{"formula": "(100) tetragonal Cu5Al2Si surface", "sg": "I4/mmm", "case": "3.8 Å film", "xc": "DFT (LDA)", "remark": "doubtful: it includes the strain energy of another functional's geometry", "γ_surf [J m⁻²]": 1.56}
{"formula": "(010) orthorhombic Mo3GeSi5 surface", "sg": "Imm2", "case": "19.3 Å film", "xc": "DFT-HSE06", "remark": "doubtful: it includes the strain energy of another functional's geometry", "γ_surf [J m⁻²]": 3.13}
{"formula": "(100) tetragonal Zr4CoPt surface", "sg": "I422", "case": "6.5 Å film", "xc": "DFT-PBEsol", "γ_surf [J m⁻²]": 2.02}
{"formula": "Cd3STe2", "sg": "P3m1", "case": "(11-20) surface, 4.4 Å film", "xc": "DFT-HSE06", "γ_surf [J m⁻²]": 0.18}
{"formula": "(110) tetragonal Ag4Si surface", "sg": "P-42_1c", "case": "7.7 Å film", "xc": "DFT-r2SCAN", "remark": "doubtful: it includes the strain energy of another functional's geometry", "γ_surf [J m⁻²]": 0.91}
{"formula": "(100) tetragonal TiFe2Al5 surface", "sg": "I4/mmm", "case": "3.9 Å film", "xc": "DFT-PBEsol", "γ_surf [J m⁻²]": 2.06}
{"formula": "La2PtAl6Si4", "sg": "R-3m", "case": "(10-11) surface, 3.6 Å film", "xc": "DFT-r2SCAN", "γ_surf [J m⁻²]": 1.20}
{"formula": "(110) tetragonal NiAu4Zn3 surface", "sg": "P4/mmm", "case": "4.4 Å film", "xc": "DFT-HSE06", "remark": "doubtful: it includes the strain energy of another functional's geometry", "γ_surf [J m⁻²]": 0.85}
{"formula": "IrN2", "sg": "P21/c", "case": "(010) surface, 9.8 Å film", "xc": "MACE-MPA-0+D3(BJ) (machine-learned potential)", "remark": "doubtful", "γ_surf [J m⁻²]": 2.56}
{"formula": "BaCu2Si", "sg": "Pmmn", "case": "(100) surface, 4.2 Å film", "xc": "GAM", "remark": "doubtful: it includes the strain energy of another functional's geometry", "γ_surf [J m⁻²]": 0.75}
{"formula": "(010) monoclinic Pb3SeTe2 surface", "sg": "C2/c", "case": "20.2 Å film", "xc": "DFT-r2SCAN", "γ_surf [J m⁻²]": 0.34}
{"formula": "(110) tetragonal MnAl4 surface", "sg": "I4/m", "case": "4.4 Å film", "xc": "DFT (LDA)", "remark": "doubtful: it includes the strain energy of another functional's geometry", "γ_surf [J m⁻²]": 1.59}
{"formula": "RbCaSb", "sg": "P4/nmm", "case": "(100) surface, 16.0 Å film", "xc": "PET-OMAD-S (machine-learned potential)", "γ_surf [J m⁻²]": 0.42}
{"formula": "In4GaP3As2", "sg": "Imm2", "case": "(100) surface, 4.1 Å film", "xc": "PET-OMAD-S (machine-learned potential)", "γ_surf [J m⁻²]": 0.54}
{"formula": "Zr3CAs", "sg": "Cmcm", "case": "(110) surface, 10.0 Å film", "xc": "DFT-r2SCAN", "γ_surf [J m⁻²]": 2.28}
{"formula": "TiPo", "sg": "P63/mmc", "case": "(10-10) surface, 6.4 Å film", "xc": "DFT (LDA)", "γ_surf [J m⁻²]": 0.34}